First-principles data

## magnesium oxide, point defect Pb$_{Mg}$, N↑ − N↓ equivalent to 0 μB at q = +2 and 1 μB at q = +1
DFT (r2SCAN) results
ΔQ (+2/+1): 1.14 amu^½ Å
maximum displacement of any atom between the q = +2 and q = +1 geometries: 0.11 Å